Simulation summary

[r2SCAN+rVV10] Bi1 Pd1 (P6₃/mmc): spin polarization of the current (negative for minority spin) = 0.0 %, square root of the Fermi-surface average of v_F² = 10.42 10⁵ m/s, minimum plasma energy ħω_p over all directions = 6.86 eV, resistivity scaling figure of merit ρ0 × λ = 10.3 10⁻¹⁶ Ω m², resistivity–mean free path product along the most favorable axis = 9.8 10⁻¹⁶ Ω m², (ρλ)_max (worst axis) = 11.7 10⁻¹⁶ Ω m²
[r²SCAN] Ni1 Pt2 Ta1 (P2₁): spin polarization of the current (negative for minority spin) = 0.0 %, minimum plasma energy ħω_p over all directions = 1.89 eV, largest principal value of the plasma frequency tensor = 3.09 eV, resistivity scaling figure of merit ρ0 × λ = 25.1 10⁻¹⁶ Ω m², resistivity–mean free path product along the most favorable axis = 17.6 10⁻¹⁶ Ω m², (ρλ)_max (worst axis) = 45.6 10⁻¹⁶ Ω m²
[r2SCAN+rVV10] Hg1 Pt5 Se1 (P4/mmm): spin polarization of the current (negative for minority spin) = 0.0 %, square root of the Fermi-surface average of v_F² = 4.44 10⁵ m/s, minimum plasma energy ħω_p over all directions = 3.38 eV, resistivity scaling figure of merit ρ0 × λ = 20.5 10⁻¹⁶ Ω m², resistivity–mean free path product along the most favorable axis = 20.1 10⁻¹⁶ Ω m², (ρλ)_max (worst axis) = 20.7 10⁻¹⁶ Ω m²
[r2SCAN+rVV10] Nb1 Pb4 Se2 (P3m1): spin polarization of the current (negative for minority spin) = 0.0 %, square root of the Fermi-surface average of v_F² = 8.57 10⁵ m/s, minimum plasma energy ħω_p over all directions = 1.18 eV, resistivity scaling figure of merit ρ0 × λ = 17.1 10⁻¹⁶ Ω m², resistivity–mean free path product along the most favorable axis = 11.7 10⁻¹⁶ Ω m², (ρλ)_max (worst axis) = 194.2 10⁻¹⁶ Ω m²